Hf3 N4 U1 (space group #221) by DFT-r2SCAN → average volume per atom 12.2 Å³ per atom
P1 Sc3 Te1 (space group #11) by DFT-r2SCAN → heat of formation -1.26 eV atom⁻¹
KRbGeI4 (space group Cmcm) by DFT-r2SCAN → calculated band gap 1.07 eV
ZrFe4P2 (space group P42/mnm), As substituting for P, 1 in 8 by DFT-HSE06 (remark: doubtful: the cell isn't fully relaxed) → electronic DOS in a window of about ±0.4 eV centered on the Fermi energy 0.320 states/eV per atom, DOS spin polarization near EF -35.45 %, total magnetization of the cell 44.75 μ_B, maximum atom-resolved spin moment 3.026 μ_B
Hf3 Pt1 S4 Te4 (space group #10), free-standing 2D crystal, 2-layer-thick film by HSE06+D3(BJ) → electronic DOS in a window of about ±0.2 eV centered on the Fermi energy 0.207 states/eV per atom
SrRh2Bi2 (space group P21/m), (010) surface, 7.1 Å film by DFT-r2SCAN → work function 3.80 eV
C5 Hf2 Nb2 Ti1 (space group #160), W_Ti center, 1-in-4 replacement by PBEsol+DMFT → long-time d-shell moment in the paramagnet (maximum over sites) 0.073 μ_B, largest instantaneous d-electron local moment 1.650 μ_B
Co3 Ni2 Pd5 (space group #156) by DFT-r2SCAN → electronic DOS in a window of about ±0.4 eV centered on the Fermi energy 1.068 states/eV per atom, DOS spin polarization near EF -63.64 %, Hill-averaged shear modulus GH 62.42 GPa, Young's modulus (Voigt–Reuss–Hill average) 169.1 GPa, second-order elastic constant C11 292.0 GPa, second-order elastic constant C12 164.0 GPa
FePt4 (space group I4/m) by HSE12 → electronic DOS in a window of about ±0.4 eV centered on the Fermi energy 0.458 states/eV per atom, DOS spin polarization near EF -41.42 %, maximum atom-resolved spin moment 3.832 μ_B
Ag1 Cu1 Ge2 Sr1 (space group #119) by DFT-r2SCAN → heat of formation -0.35 eV atom⁻¹
Ir1 O6 Sr4 (space group #167) by BLYP → maximum atom-resolved spin moment 0.579 μ_B
PbNbF6 (space group Fm-3m) by PBEsol+DMFT → calculated band gap 1.27 eV
YLuO3 (space group R3c) by r2SCAN+D3(BJ) → me* 0.48 m₀
vanadium digermanide (space group #69) by mBEEF → electronic DOS in a window of about ±0.4 eV centered on the Fermi energy 0.471 states/eV per atom
Ag3 Au5 Ca2 P4 (space group #6) by DFT-r2SCAN → heat of formation -0.36 eV atom⁻¹
Pb1 Te3 Tl4 (space group #140), Cl_Te center (8-fold site), 1-in-12 replacement by DFT-r2SCAN → lattice parameter a 8.883 angstrom, cell parameter along the c axis 13.48 angstrom, average nearest-neighbor distance at the 8-coordinate dopant site 3.392 angstrom, volumetric strain based on volume per atom -0.454 %